Simulation summary

Compound  System  Method  Remark  Result
Ru(0001) (clean surface)  reaction CoCp(CO)2 → C7H4CoO2* + H* (by C-H scission; CoCp(CO)2 = dicarbonyl(cyclopentadienyl)cobalt) at a full inhibitor layer of (dimethylamino)trimethylsilane (bound by SiMe3(NMe2) → SiC5H14N* + ½ H2; 1.9 per nm²), supercell area of 1.57 nm²  r2SCAN+rVV10  the inhibitors move aside, over an unknown barrier  interatomic distance between the reacting carbon and hydrogen atoms at the transition state 1.48 Å; interatomic distance between the reacting hydrogen and ruthenium atoms at the transition state 1.69 Å; interatomic distance between the reacting carbon and ruthenium atoms at the transition state 2.15 Å
W(110) (clean surface)  reaction Hf(NMe2)4 → C8H23HfN4* + H* (by C-H scission; Hf(NMe2)4 = tetrakis(dimethylamido)hafnium) at a full inhibitor layer of (diethylamino)trimethylsilane (bound by SiMe3(NEt2) → SiC7H18N* + ½ H2; 2.0 per nm²), less one molecule per cell,, supercell area of 1.48 nm²  r2SCAN+rVV10  an unconfirmed saddle  interatomic distance between the reacting carbon and hydrogen atoms at the transition state 1.47 Å; interatomic distance between the reacting hydrogen and tungsten atoms at the transition state 1.83 Å; interatomic distance between the reacting carbon and tungsten atoms at the transition state 2.39 Å